amorphous Si₃N₄ bearing 4.3 fluorine atoms and 4.3 NH groups per square nanometer, reaction F* + BuSH → SBu* + HF (BuSH = butanethiol), 1.16 nm² cell, gas at 10 Pa
functional: transition-state theory on optB88-vdW//r2SCAN+rVV10
remark: r2SCAN+rVV10 missed its lab check on sticking probabilities; its edge-sharing tetrahedra may be unusually reactive; one patch of a glass that a learned potential made; the slab has a lower form
Arrhenius activation energy at 250 °C, relative to the adsorbed state: 1.74 eV
log10 of the first-order rate constant for reaction of the adsorbed species, in s⁻¹, at 250 °C: -5.5
log10 of the back-reaction rate constant in s⁻¹ at 250 °C: 5.0
log10 of the probability of reaction per gas-surface collision at 250 °C: -15.3

c-[C(C(CH)(CH₂))CCHC(CH₃)CHCH] adsorbed on Ru(10-15)
functional: rev-vdW-DF2
nearest surface Ru distance from adsorbate C: 2.05 Å
largest C-C bond length inside the adsorbate: 1.51 Å

hexagonal wurtzite Al₀.₆₇Sc₀.₃₃N with a cation-site Be fraction of 4.17% and an anion-site O fraction of 4.17%, stress-free, one quasi-random Al30Sc16Be2N46O2 cell, uniform polarization reversal through the layered hexagonal structure
functional: PBEsol
remark: not checked against measurements
polarization switching barrier: 59.8 meV per formula unit
reaction energy of polarization switching, E_final − E_initial, without dopant rearrangement: 2.1 meV per formula unit
spontaneous polarization Ps (half the switched charge along c): 106.6 μC cm⁻²

an isolated pair of neutral C and Re atoms, lowest electronic state found
functional: scalar-relativistic r2SCAN
energy of the HOMO with the atoms 1.1 Å apart: -4.61 eV
energy of the HOMO with the atoms 1.2 Å apart: -4.95 eV
energy of the HOMO with the atoms 1.3 Å apart: -5.25 eV
energy of the HOMO with the atoms 1.4 Å apart: -5.50 eV
energy of the HOMO with the atoms 1.5 Å apart: -5.68 eV

dissociation step [Al(OH)₂(H₂O)₃]⁺ = [Al(OH)₃(H₂O)₂] + H⁺ (aqueous)
functional: PBE0-D3(BJ)/SMD//B3LYP-D4 with 12 explicit outer waters
remark: the same calculation in ωB97M-V/SMD missed its lab check; the method's mean absolute error on like measurements is 2.2 log units
−log Ka at 25 °C: 5.0

the aqueous cleavage of the Si-O bond of SiF3-OSi(OH)F2 (a cluster model of SiO2) by HF, 3 further explicit waters, etchant at 1 mol/L, associative path
functional: PBE0-D3(BJ)/SMD//B3LYP-D4
remark: this method missed its lab check; the change with temperature is unreliable
log₁₀(k_TST/s⁻¹) per bond (80 °C, [etchant] = 1 M): 7.8

amorphous InGaZnO4 with 6.9 OH per nm², reaction O-H* + O-AlMeCl* → (O)2AlCl* + CH4 (later ligand exchange; following O-H* + AlMe2Cl → O-AlMeCl* + CH4; the grafted Al is bonded to one O and one OH of the surface), 1.16 nm² cell
functional: r2SCAN+rVV10
remark: one patch of a glass that a learned potential made
Bader charge of the reacting H atom at the transition state: 0.42 e
Bader charge of the reacting O atom at the transition state: -1.43 e
Bader charge of the reacting Al atom at the transition state: 2.52 e
Bader charge of the reacting C atom at the transition state: -0.61 e

aqueous conversion of [Hg(NH3)2(H2O)3]²⁺ (trigonal bipyramidal, singlet) to [Hg(NH3)2]²⁺ (linear, singlet), balanced by liquid water
functional: r2SCAN-D4/SMD//B3LYP-D4 with no outer waters
remark: not checked against measurements
standard free energy change ΔG° at 25 °C: 2.7 kJ/mol